Relaxed structures from a DFT study of HI adsorbed on Al-terminated RuAl(100) precovered with 13.0 O per nm²

They can include metastable forms and reference structures, such as a clean host or a free molecule. Learned potentials proposed many of the starting structures, and made any amorphous part.

A slab (Al48O14Ru36), relaxed in rev-vdW-DF2 with the first 48 atoms held:
98
Lattice="10.7907 0 0 -4.1503 9.9606 0 0 0 25" pbc="T T F"
Al 0 0 6
Al 4.15 0.83 6
Al 8.3 1.66 6
Al 1.66 2.49 6
Al 5.81 3.32 6
Al -0.83 4.15 6
Al 3.32 4.98 6
Al 7.471 5.81 6
Al 0.83 6.64 6
Al 4.98 7.471 6
Al -1.66 8.3 6
Al 2.49 9.131 6
Ru 2.075 0.415 7.496
Ru 6.225 1.245 7.496
Ru -0.415 2.075 7.496
Ru 3.735 2.905 7.496
Ru 7.886 3.735 7.496
Ru 1.245 4.565 7.496
Ru 5.395 5.395 7.496
Ru -1.245 6.225 7.496
Ru 2.905 7.056 7.496
Ru 7.055 7.886 7.496
Ru 0.415 8.716 7.496
Ru 4.565 9.546 7.496
Al 0 0 8.993
Al 4.15 0.83 8.993
Al 8.3 1.66 8.993
Al 1.66 2.49 8.993
Al 5.81 3.32 8.993
Al -0.83 4.15 8.993
Al 3.32 4.98 8.993
Al 7.471 5.81 8.993
Al 0.83 6.64 8.993
Al 4.98 7.471 8.993
Al -1.66 8.3 8.993
Al 2.49 9.131 8.993
Ru 2.075 0.415 10.489
Ru 6.225 1.245 10.489
Ru -0.415 2.075 10.489
Ru 3.735 2.905 10.489
Ru 7.886 3.735 10.489
Ru 1.245 4.565 10.489
Ru 5.395 5.395 10.489
Ru -1.245 6.225 10.489
Ru 2.905 7.056 10.489
Ru 7.055 7.886 10.489
Ru 0.415 8.716 10.489
Ru 4.565 9.546 10.489
Al 7.458 5.756 11.783
Al 8.295 1.692 11.94
Al -0.821 4.154 11.926
Al 5.003 7.525 11.928
Al -1.605 8.415 11.859
Al 2.48 9.054 11.905
Al 10.743 0 11.963
Al 3.314 4.912 12.015
Al 0.862 6.649 11.979
Al 4.103 0.883 12.12
Al 1.669 2.497 12.127
Al 5.835 3.228 12.107
Ru 5.58 5.492 13.345
Ru -1.44 6.392 13.268
Ru 6.364 1.041 13.392
Ru -0.56 2.08 13.43
Ru 3.024 7.008 13.379
Ru 7.247 7.723 13.383
Ru 0.399 8.673 13.423
Ru 4.502 9.512 13.433
Ru 1.906 0.295 13.461
Ru 8.018 3.906 13.505
Ru 1.123 4.652 13.45
Ru 3.766 2.995 13.675
Al 10.538 0.324 15.229
Al -0.019 6.666 15.248
Al 5.146 7.143 15.22
Al 2.426 8.659 15.152
Al 2.686 5.285 15.322
Al 7.779 2.08 15.357
Al 5.561 4.282 15.532
Al 8.04 5.952 15.542
O 5.382 8.87 15.487
Al 5.166 1.472 15.556
Al 2.322 1.795 15.634
O 1.456 0.048 15.72
O 6.734 0.427 15.68
O 9.536 1.798 15.73
Al -0.243 3.546 15.682
O 3.324 7.025 15.739
O 0.703 8.289 15.709
Al -1.09 9.072 15.701
O 8.889 4.366 15.802
O 0.894 5.23 15.782
O 3.814 4.045 15.873
O 6.274 5.906 16.143
O -1.576 7.277 16.123
O 6.283 2.803 16.218
O 3.731 0.777 16.334
O 1.113 2.716 16.425

A slab (Al48O14Ru36), relaxed in rev-vdW-DF2 with the first 48 atoms held:
98
Lattice="10.7907 0 0 -4.1503 9.9606 0 0 0 25" pbc="T T F"
Al 0 0 6
Al 4.15 0.83 6
Al 8.3 1.66 6
Al 1.66 2.49 6
Al 5.81 3.32 6
Al -0.83 4.15 6
Al 3.32 4.98 6
Al 7.471 5.81 6
Al 0.83 6.64 6
Al 4.98 7.471 6
Al -1.66 8.3 6
Al 2.49 9.131 6
Ru 2.075 0.415 7.496
Ru 6.225 1.245 7.496
Ru -0.415 2.075 7.496
Ru 3.735 2.905 7.496
Ru 7.886 3.735 7.496
Ru 1.245 4.565 7.496
Ru 5.395 5.395 7.496
Ru -1.245 6.225 7.496
Ru 2.905 7.056 7.496
Ru 7.055 7.886 7.496
Ru 0.415 8.716 7.496
Ru 4.565 9.546 7.496
Al 0 0 8.993
Al 4.15 0.83 8.993
Al 8.3 1.66 8.993
Al 1.66 2.49 8.993
Al 5.81 3.32 8.993
Al -0.83 4.15 8.993
Al 3.32 4.98 8.993
Al 7.471 5.81 8.993
Al 0.83 6.64 8.993
Al 4.98 7.471 8.993
Al -1.66 8.3 8.993
Al 2.49 9.131 8.993
Ru 2.075 0.415 10.489
Ru 6.225 1.245 10.489
Ru -0.415 2.075 10.489
Ru 3.735 2.905 10.489
Ru 7.886 3.735 10.489
Ru 1.245 4.565 10.489
Ru 5.395 5.395 10.489
Ru -1.245 6.225 10.489
Ru 2.905 7.056 10.489
Ru 7.055 7.886 10.489
Ru 0.415 8.716 10.489
Ru 4.565 9.546 10.489
Al 10.782 0.01 11.949
Al -0.837 4.141 11.948
Al 0.799 6.645 11.902
Al -1.735 8.314 11.949
Al 2.462 9.131 11.949
Al 4.189 0.898 11.977
Al 8.328 1.626 12.004
Al 1.677 2.554 11.966
Al 5.839 3.287 12.007
Al 3.356 5.008 12.001
Al 7.461 5.846 11.954
Al 4.963 7.397 11.996
Ru 2.13 0.461 13.332
Ru 0.332 8.717 13.336
Ru -0.341 2.068 13.419
Ru 7.96 3.715 13.403
Ru 1.184 4.643 13.397
Ru -1.264 6.271 13.36
Ru 2.76 7.035 13.429
Ru 4.532 9.425 13.387
Ru 6.265 1.177 13.457
Ru 3.744 2.994 13.471
Ru 5.582 5.358 13.534
Ru 6.959 8.033 13.53
Al 7.639 5.669 15.037
Al 4.299 0.615 15.091
Al 1.864 2.378 15.113
Al 4.853 7.1 15.129
Al 2.613 9.011 15.145
Al -0.656 3.926 15.21
Al 0.124 6.981 15.355
Al -2.093 8.85 15.416
O 0.149 2.341 15.639
Al 2.453 5.494 15.647
O -1.839 6.884 15.583
O 1.958 7.327 15.65
O -0.224 8.763 15.628
O 4.366 8.797 15.631
Al 9.767 0.347 15.669
O 6.045 0.637 15.694
O 2.568 0.808 15.673
O 2.998 3.681 15.739
O 8.379 4.056 15.674
Al 4.83 4.224 15.738
O 0.573 5.215 15.84
O 6.982 9.11 15.805
Al 7.274 2.332 15.96
O 4.129 5.859 16.303
O 8.61 1.368 16.475
O 5.912 3.215 16.594

A slab (Al48HIO14Ru36), relaxed in rev-vdW-DF2 with the first 48 atoms held:
100
Lattice="10.7907 0 0 -4.1503 9.9606 0 0 0 27.5" pbc="T T F"
Al 0 0 6
Al 4.15 0.83 6
Al 8.3 1.66 6
Al 1.66 2.49 6
Al 5.81 3.32 6
Al -0.83 4.15 6
Al 3.32 4.98 6
Al 7.471 5.81 6
Al 0.83 6.64 6
Al 4.98 7.471 6
Al -1.66 8.3 6
Al 2.49 9.131 6
Ru 2.075 0.415 7.496
Ru 6.225 1.245 7.496
Ru -0.415 2.075 7.496
Ru 3.735 2.905 7.496
Ru 7.886 3.735 7.496
Ru 1.245 4.565 7.496
Ru 5.395 5.395 7.496
Ru -1.245 6.225 7.496
Ru 2.905 7.056 7.496
Ru 7.055 7.886 7.496
Ru 0.415 8.716 7.496
Ru 4.565 9.546 7.496
Al 0 0 8.993
Al 4.15 0.83 8.993
Al 8.3 1.66 8.993
Al 1.66 2.49 8.993
Al 5.81 3.32 8.993
Al -0.83 4.15 8.993
Al 3.32 4.98 8.993
Al 7.471 5.81 8.993
Al 0.83 6.64 8.993
Al 4.98 7.471 8.993
Al -1.66 8.3 8.993
Al 2.49 9.131 8.993
Ru 2.075 0.415 10.489
Ru 6.225 1.245 10.489
Ru -0.415 2.075 10.489
Ru 3.735 2.905 10.489
Ru 7.886 3.735 10.489
Ru 1.245 4.565 10.489
Ru 5.395 5.395 10.489
Ru -1.245 6.225 10.489
Ru 2.905 7.056 10.489
Ru 7.055 7.886 10.489
Ru 0.415 8.716 10.489
Ru 4.565 9.546 10.489
Al 0.082 0.029 11.944
Al 4.192 0.857 11.94
Al 8.267 1.611 11.947
Al 3.281 4.963 11.926
Al 0.815 6.618 11.924
Al 4.984 7.523 11.932
Al -1.656 8.255 11.926
Al 5.801 3.409 11.953
Al -0.868 4.088 11.996
Al 1.652 2.448 12.061
Al 7.433 5.783 12.061
Al 2.536 9.196 12.054
Ru 3.79 2.973 13.433
Ru 1.212 4.563 13.378
Ru -1.237 6.19 13.374
Ru 2.874 7.032 13.36
Ru 7.094 7.964 13.428
Ru 0.412 8.678 13.362
Ru 2.248 0.298 13.474
Ru 6.147 1.397 13.459
Ru -0.52 1.97 13.454
Ru 7.832 3.598 13.453
Ru 5.219 5.534 13.485
Ru 4.742 9.535 13.459
Al 3.127 5.045 15.138
Al -1.532 8.143 15.106
O 9.677 0.701 15.346
Al 7.932 1.109 15.319
O 6.89 2.565 15.344
Al 0.723 6.484 15.273
Al 0.638 0.228 15.364
Al 5.779 3.999 15.355
Al 0.298 3.168 15.647
O 1.305 4.694 15.645
Al 8.624 4.804 15.647
O -1.152 6.32 15.639
O 2.541 6.792 15.614
Al 3.719 8.184 15.619
O 0.292 8.271 15.638
Al 3.089 1.801 15.697
Al 6.324 6.887 15.714
Al 1.143 9.879 15.657
O 3.962 3.509 15.762
O -3.224 8.35 15.843
O 1.331 1.785 16.244
O 6.953 5.24 16.239
O 2.885 9.713 16.191
O -1.228 3.544 16.374
O 4.234 0.885 16.587
O 5.001 7.563 16.586
I 3.896 5.631 18.672
H 3.278 4.417 19.581

A slab (Al48HIO14Ru36), relaxed in rev-vdW-DF2 with the first 48 atoms held:
100
Lattice="10.7907 0 0 -4.1503 9.9606 0 0 0 27.5" pbc="T T F"
Al 0 0 6
Al 4.15 0.83 6
Al 8.3 1.66 6
Al 1.66 2.49 6
Al 5.81 3.32 6
Al -0.83 4.15 6
Al 3.32 4.98 6
Al 7.471 5.81 6
Al 0.83 6.64 6
Al 4.98 7.471 6
Al -1.66 8.3 6
Al 2.49 9.131 6
Ru 2.075 0.415 7.496
Ru 6.225 1.245 7.496
Ru -0.415 2.075 7.496
Ru 3.735 2.905 7.496
Ru 7.886 3.735 7.496
Ru 1.245 4.565 7.496
Ru 5.395 5.395 7.496
Ru -1.245 6.225 7.496
Ru 2.905 7.056 7.496
Ru 7.055 7.886 7.496
Ru 0.415 8.716 7.496
Ru 4.565 9.546 7.496
Al 0 0 8.993
Al 4.15 0.83 8.993
Al 8.3 1.66 8.993
Al 1.66 2.49 8.993
Al 5.81 3.32 8.993
Al -0.83 4.15 8.993
Al 3.32 4.98 8.993
Al 7.471 5.81 8.993
Al 0.83 6.64 8.993
Al 4.98 7.471 8.993
Al -1.66 8.3 8.993
Al 2.49 9.131 8.993
Ru 2.075 0.415 10.489
Ru 6.225 1.245 10.489
Ru -0.415 2.075 10.489
Ru 3.735 2.905 10.489
Ru 7.886 3.735 10.489
Ru 1.245 4.565 10.489
Ru 5.395 5.395 10.489
Ru -1.245 6.225 10.489
Ru 2.905 7.056 10.489
Ru 7.055 7.886 10.489
Ru 0.415 8.716 10.489
Ru 4.565 9.546 10.489
Al 7.458 5.755 11.786
Al 8.299 1.694 11.944
Al -0.825 4.154 11.927
Al 5.002 7.525 11.929
Al -1.606 8.416 11.854
Al 2.481 9.056 11.905
Al 10.738 0.002 11.961
Al 3.312 4.913 12.016
Al 0.865 6.646 11.978
Al 4.105 0.882 12.122
Al 1.671 2.495 12.123
Al 5.837 3.228 12.107
Ru 5.577 5.492 13.346
Ru -1.436 6.403 13.264
Ru 6.367 1.042 13.395
Ru -0.551 2.08 13.434
Ru 3.019 7.008 13.381
Ru 7.243 7.729 13.381
Ru 0.4 8.669 13.422
Ru 4.501 9.51 13.435
Ru 1.903 0.29 13.458
Ru 8.017 3.902 13.505
Ru 1.12 4.646 13.451
Ru 3.767 2.993 13.674
Al 10.531 0.315 15.226
Al -0.017 6.659 15.243
Al 5.135 7.146 15.216
Al 2.424 8.659 15.156
Al 2.677 5.28 15.319
Al 7.782 2.095 15.366
Al 5.548 4.277 15.531
Al 8.018 5.951 15.509
O 5.365 8.871 15.503
Al 5.167 1.467 15.558
Al 2.329 1.783 15.611
O 1.45 0.038 15.717
O 6.736 0.427 15.683
O 9.543 1.802 15.738
Al -0.258 3.54 15.721
O 8.841 4.338 15.737
O 3.313 7.02 15.741
O 0.7 8.28 15.713
Al -1.094 9.061 15.693
O 0.876 5.21 15.781
O 3.804 4.044 15.88
O 6.261 5.903 16.135
O -1.583 7.258 16.108
O 6.277 2.803 16.223
O 3.729 0.767 16.328
O 1.131 2.704 16.427
I -0.185 3.571 18.979
H -1.3 4.255 19.966

A slab (Al48O14Ru36), relaxed in rev-vdW-DF2 with the first 48 atoms held:
98
Lattice="10.7907 0 0 -4.1503 9.9606 0 0 0 27.5" pbc="T T F"
Al 0 0 6
Al 4.15 0.83 6
Al 8.3 1.66 6
Al 1.66 2.49 6
Al 5.81 3.32 6
Al -0.83 4.15 6
Al 3.32 4.98 6
Al 7.471 5.81 6
Al 0.83 6.64 6
Al 4.98 7.471 6
Al -1.66 8.3 6
Al 2.49 9.131 6
Ru 2.075 0.415 7.496
Ru 6.225 1.245 7.496
Ru -0.415 2.075 7.496
Ru 3.735 2.905 7.496
Ru 7.886 3.735 7.496
Ru 1.245 4.565 7.496
Ru 5.395 5.395 7.496
Ru -1.245 6.225 7.496
Ru 2.905 7.056 7.496
Ru 7.055 7.886 7.496
Ru 0.415 8.716 7.496
Ru 4.565 9.546 7.496
Al 0 0 8.993
Al 4.15 0.83 8.993
Al 8.3 1.66 8.993
Al 1.66 2.49 8.993
Al 5.81 3.32 8.993
Al -0.83 4.15 8.993
Al 3.32 4.98 8.993
Al 7.471 5.81 8.993
Al 0.83 6.64 8.993
Al 4.98 7.471 8.993
Al -1.66 8.3 8.993
Al 2.49 9.131 8.993
Ru 2.075 0.415 10.489
Ru 6.225 1.245 10.489
Ru -0.415 2.075 10.489
Ru 3.735 2.905 10.489
Ru 7.886 3.735 10.489
Ru 1.245 4.565 10.489
Ru 5.395 5.395 10.489
Ru -1.245 6.225 10.489
Ru 2.905 7.056 10.489
Ru 7.055 7.886 10.489
Ru 0.415 8.716 10.489
Ru 4.565 9.546 10.489
Al 0.08 0.029 11.946
Al 4.197 0.85 11.939
Al 8.267 1.609 11.946
Al 5.806 3.406 11.947
Al 3.279 4.97 11.931
Al 0.815 6.617 11.922
Al 4.98 7.522 11.936
Al -1.654 8.258 11.93
Al -0.871 4.089 11.994
Al 1.646 2.45 12.057
Al 7.44 5.782 12.055
Al 2.536 9.2 12.053
Ru 3.79 2.971 13.427
Ru 1.207 4.56 13.375
Ru -1.236 6.19 13.375
Ru 2.868 7.041 13.363
Ru 7.093 7.96 13.426
Ru 0.415 8.675 13.363
Ru 2.25 0.311 13.472
Ru 6.147 1.403 13.46
Ru -0.523 1.97 13.454
Ru 7.831 3.596 13.453
Ru 5.235 5.522 13.472
Ru 4.742 9.532 13.461
Al 3.121 5.041 15.097
Al -1.528 8.142 15.1
O 9.679 0.708 15.347
Al 7.932 1.106 15.322
O 6.891 2.566 15.347
Al 0.724 6.482 15.276
Al 0.641 0.233 15.364
Al 5.779 3.999 15.361
Al 0.289 3.165 15.645
O 1.295 4.688 15.639
Al 8.62 4.805 15.644
O -1.153 6.32 15.639
O 2.542 6.772 15.639
Al 3.707 8.172 15.647
O 0.293 8.272 15.639
Al 1.138 9.886 15.647
Al 3.102 1.86 15.726
Al 6.336 6.902 15.731
O 3.971 3.571 15.844
O -3.211 8.36 15.849
O 1.337 1.79 16.238
O 6.947 5.243 16.237
O 2.879 9.712 16.19
O -1.235 3.544 16.374
O 4.234 0.899 16.578
O 5.009 7.571 16.579
